{"formula": "Hf5Al3C", "sg": "P63/mcm, hexagonal", "xc": "r2SCAN", "theoretical Eg (with SOC) [eV]": 0.00}